clean (111) surface of rhodium, surface Rh atom (bonded to 9 Rh, and to 2 C of the adsorbate; 0.2 Å above the adsorbate-free surface's top heavy atom) beside the adsorbed product of the step Et* → CH2=CH2* + H* (earlier: Et is adsorbed alone), surface coverage 1.01 nm⁻²
functional: r2SCAN+rVV10
remark: the product may have lower forms
shortest bond length Rh-Rh: 2.69 Å
longest bond length Rh-Rh: 2.83 Å
bond length Rh-C (to the adsorbate): 2.15 Å